Calculated properties

Cr1 Mg2 Mo1 O8 (Amm2), ε_[100] = -1.5%, uniaxial / DFT (PBEsol) / maximum first-shell O–neighbour separation r$_{max}$ 1.793 Å / average strain perpendicular to the loading direction 0.269 %
La1 O6 Ta1 Ti1 (Pna2$_{1}$), biaxially strained by -1.5% in the (001) plane / DFT (PBE) / maximum first-shell O–neighbour separation r$_{max}$ 2.139 Å / ε$_{⊥}$ (normal to the (001) plane) 1.138 %
andalusite (Al$_{2}$SiO$_{5}$), biaxially strained by -2.25% in the (001) plane / DFT (PBE) / maximum first-shell O–neighbour separation r$_{max}$ 1.845 Å / ε$_{⊥}$ (normal to the (001) plane) 1.377 %
Ge1 O8 Si1 Sn2 (Pm), biaxially strained by -0.75% in the (001) plane / DFT (PBEsol) / maximum first-shell O–neighbour separation r$_{max}$ 2.275 Å / ε$_{⊥}$ (normal to the (001) plane) 0.878 %
Ba2 Bi1 Nb1 O6 (Amm2), at a pressure of 7.5 GPa / DFT (r2SCAN) (remark: doubtful: the k-mesh, or the interpolation on it, may be too coarse) / maximum first-shell O–neighbour separation r$_{max}$ 2.151 Å / relative volume variation -10.15 %
titanium orthosilicate (TiSiO$_{4}$) (Cmmm), biaxially strained by +0.8% in the (010) plane / DFT (PBE) / maximum first-shell O–neighbour separation r$_{max}$ 2.019 Å / ε$_{⊥}$ (normal to the (010) plane) -0.141 %
TiCu3O4 (P2/m), at 4.5 GPa / DFT (r2SCAN) / maximum first-shell O–neighbour separation r$_{max}$ 2.003 Å / relative volume variation -3.322 %
Ge2 Hf1 Nb1 O8 (C222), ε_[010] = +2.4%, uniaxial / DFT (PBE) / maximum first-shell O–neighbour separation r$_{max}$ 2.148 Å / average strain perpendicular to the loading direction -0.660 %